DFT results

With DFT (PBEsol), we obtain for a copper atom occupying a zinc lattice site (next to 4 Se) in ordered Mg0.25Zn0.75S0.5Se0.5 [P3m1] (1 in 12) a lattice parameter along the a axis of 3.902 Å, a c-axis lattice parameter of 13.02 Å, a mean dopant–neighbour distance over the 4 closest atoms of 2.370 Å and an atomic volume change ΔΩ/Ω0 of -0.837 %. Calculations on the In3NPAs (11-20) surface [P3m1] (4.0 Å film) with DFT (r2SCAN) yield a VBM depth below vacuum of 5.57 eV. With RPBE, we obtain for the GaAlO3 (11-20) surface [R3c] (9.8 Å film) (remark: doubtful: it includes the strain energy of another functional's geometry) a surface energy per unit area of 1.49 J m-2. Calculations on the In2AlAs3 (11-20) surface [P3m1] (8.5 Å film) with DFT (LDA) yield a calculated bandgap of 0.98 eV. Calculations on the BaScO2I (100) surface [Cmcm] (12.1 Å film) with DFT (PBEsol) yield a surface energy per unit area of 0.98 J m-2. With DFT (PBE), we obtain for the RuO2 (100) surface [P42/mnm] (4.5 Å film) an average DOS within approximately ±0.2 eV of the Fermi level of 0.962 states/eV per atom. Calculations on ordered ZnSn0.5Si0.5N2 [Pc] with GLLB-SC (remark: doubtful) yield a hole effective mass (harmonic mean over directions) of 1.032 m_e. Calculations on a 2D slab of ZnGeBr6 [R3] (2 layers) with PBE+D3(BJ) yield an energy of cleavage of 0.21 J m-2.